DFT results

WS$_2$, S primary knock-on atom (PKA), polytype 2H, knock-on atom with 3 bonds to W, 150-atom box at 0 K, r2SCAN+rVV10 cell parameters, knock-on direction roughly 3° from [000$\bar{1}$] and 128° away from heading toward a bonded neighbor, W atom 4.7 Å ahead lying 0.2 Å off the launch axis, initial kinetic energy 9.09 eV, one simulation by r2SCAN molecular dynamics → kinetic energy of the struck atom (at 4.37 fs) 8.42 eV, kinetic energy of the struck atom (at 5.95 fs) 7.96 eV, kinetic energy of the struck atom (at 9.26 fs) 6.90 eV, kinetic energy of the struck atom (at 12.83 fs) 5.74 eV, kinetic energy of the struck atom (at 18.92 fs) 3.95 eV, kinetic energy of the struck atom (at 26.47 fs) 2.21 eV
In-Ga-Zn oxide (amorphous, 1:1:4 metal atomic ratio), O atom (bonded to 1 In, 1 Ga and 1 Zn; 3.00 Å from the defect) at an O vacancy holding one H (charge +1; as H on metal; the missing O was bonded to 1 In, 1 Ga and 2 Zn; nearest metals Ga at 1.8 Å, Zn at 2.0 Å, In at 2.5 Å, Zn at 2.6 Å and Ga at 3.2 Å) by DFT-r2SCAN (remark: not checked against measurements; a learned potential made the glass; without the cell's charged background, about 0.2 eV higher per unit of positive charge; with the core hole its sign may differ) → initial-state O 1s binding-energy shift (relative to its element's mean in the defect-free film) 0.15 eV, initial-state O 1s binding-energy shift (relative to the same atom without the defect) 0.29 eV
an In dangling bond (backed by two As and two O) near the interface of Al2O3 on In-terminated InAs(001), 1.0 Å into the InAs from interface 1, the upper cation-terminated (001) face of InAs against Al2O3, total charge 0, reaction: In• + HF → In-F + H by HISS (remark: one path at one site in one model; the released atom ends up bonded, not free; an end point may not be fully relaxed; may include a change elsewhere in the stack; a carrier stays in the bands, so the reacting atoms have another charge; not checked against measurements) → reverse barrier 0.41 eV
cubic rocksalt (B1) AlN with beryllium and tin substituting 12.5% and 12.5% of the cations, respectively, fully relaxed, single Al$_{36}$Be$_6$Sn$_6$N$_{48}$ SQS by HSE06 on r2SCAN+rVV10 geometries (remark: not checked against measurements) → highest filled level relative to the wurtzite phase's (aligned at the anions) 0.10 eV, lowest empty level relative to the wurtzite phase's (aligned at the anions) 1.24 eV
first transition state in the aqueous cleavage of the Si-C bond of Si(OH)3-CF3 (a cluster model of a low-k film, as made or after a plasma) by OH⁻, 3 further explicit waters, etchant at 1 mol/L, associative path; at this point: Si-O forms and H transfer by ωB97M-V/SMD//B3LYP-D4 → Si-C Wiberg bond order (bond to the leaving group) 0.64, intrinsic atomic orbital charge on the central Si 1.75 e, intrinsic atomic orbital charge on the leaving C 0.56 e, Si-O Wiberg bond order (forming bond) 0.20
(110) MgF$_2$ surface, ligand transfer F* + AlCl2(CH3) → Cl* + AlFCl(CH3), which hands Cl to a top Mg atom (originally bonded to 5 F), simulation cell with a 1.58 nm² cross-section parallel to the surface by r2SCAN+rVV10 (remark: not checked against measurements; the ligand ends on another atom) → reaction energy (from the separated reactants to the separated products) 0.11 eV
α-quartz SiO$_2$(0001) with 9.7 geminal silanols per nm² after 9.7 OH per nm² were exchanged for F, one impact of a neutral 25 eV Ar atom, normal incidence, impact parameter 1.19 Å to F (1.3 Å above the top) and 1.39 Å to Si (at the top), slab at 0 K, depths below the host's highest atom, negative above it by r2SCAN molecular dynamics (remark: one trajectory, not a mean) → kinetic energy of the projectile (at 1.2 fs) 25.01 eV, kinetic energy of the projectile (at 7.1 fs) 24.88 eV, kinetic energy of the projectile (at 13.1 fs) 23.77 eV, kinetic energy of the projectile (at 19.3 fs) 19.10 eV, kinetic energy of the projectile (at 20.7 fs) 17.92 eV, kinetic energy of the projectile (at 26.5 fs) 15.52 eV
In-Ga-Zn oxide (amorphous, 3:1:1 metal atomic ratio), O atom (of a hydroxyl; neighbours Ga at 1.88 Å (which has 4 O), Zn at 2.15 Å (5 O), In at 2.32 Å (6 O); H at 1.023 Å; 1.02 Å from the defect) at interstitial H (charge +1; as a hydroxyl; nearest metals In at 2.5 Å, Ga at 2.6 Å, Zn at 2.6 Å, In at 2.6 Å and In at 2.7 Å), smeared by 1 eV, energy axis anchored to the peak position measured for ZnO by r2SCAN with a full core hole (remark: not checked against measurements; a learned potential made the glass) → peak cross-section of the O K-edge absorption (1st of 2 peaks) 1.02 Mb, peak cross-section of the O K-edge absorption (2nd of 2 peaks) 1.23 Mb
wurtzite GaN in P63mc, In on Ga's site next to Mn on Ga's site, charge -1, spin 5/2, about Cs symmetry, nucleus: Ga with 4 N at 1.90 to 1.96 Å, 3.18 Å from the atom with the most spin, mean of 2 alike by DFT-HSE06 (remark: the isotropic part lacks core polarization) → principal ⁶⁹Ga hyperfine value (smallest in size) 7.31 MHz, principal ⁶⁹Ga hyperfine value (middle in size) 8.16 MHz, principal ⁶⁹Ga hyperfine value (largest in size) 9.36 MHz
one Cu adatom on pseudomorphic 2 ML Cu/Pt(111) by DFT-PBEsol (remark: not checked against measurements; it's partly embedded in the top layer; the added element's arrangement is assumed) → barrier for exchange with a surface atom 0.114 eV
BAs in F-43m, interstitial O at the As core of the 30° Shockley partial, Burgers vector 1/6⟨112⟩, line along ⟨110⟩, glide plane (111), core structure: glide set, with its core atoms paired along the line, one defect per 13.5 Å of line by DFT-r2SCAN (remark: this method missed its lab check in Si) → binding energy to the dislocation (positive if they attract, Fermi level 0.11 eV above the valence band) 1.77 eV, binding energy to the dislocation (positive if they attract, Fermi level 0.7 eV above the valence band) 1.77 eV
gas-phase oxidative addition CoCp(CO) + HBr → CoHCpBr(CO) by r2SCAN-D4//ωB97X-D3(BJ) (remark: the same calculation in ωB97M-V missed its lab check on transition metals' reaction enthalpies; a species has a lower, rearranged form) → reaction enthalpy at 298 K -117.9 kJ/mol
crystalline MgCl$_2$ in R-3m, etch reaction MgCl2(s) + SMe2(g) → MgCl2(SMe2)(g) by HSE06-D3(BJ)//r2SCAN+rVV10 (remark: only r2SCAN+rVV10 has a lab check's verdict) → overall reaction energy per atom removed 1.75 eV
O vacancy near the interface of SiO$_2$ on the ±c polar faces of 4H-SiC, 1.2 Å into the amorphous SiO2 from interface 2, the C face, (000-1), of 4H-SiC against SiO2, total charge 0, reaction: among the atoms of Si-Si + H2, a step that breaks H-H and forms Si-H and Si-H by DFT-HSE06 (remark: one path at one site in one model; a more direct path may be much lower; not checked against measurements) → energy of the transition state relative to the neutral site alone and H2 in the gas 0.82 eV
interstitial B at the (110) twin boundary in MnP-type NiSi, one solute atom per 0.68 nm² by RPBE (remark: not checked against measurements) → segregation energy from an interstitial site in bulk NiSi (negative if bound) (most stable site) -0.42 eV
amorphous gallium-zinc oxide (1:5 Ga:Zn), Ga atom (neighbours O at 1.81, 1.86, 1.86 and 1.87 Å; nearest metal Zn at 2.73 Å), defect-free quenched configuration #6 by r2SCAN ΔSCF (remark: not checked against measurements; a learned potential made the glass) → core-level Ga 2p binding-energy shift (relative to its element's mean in the defect-free film) 0.08 eV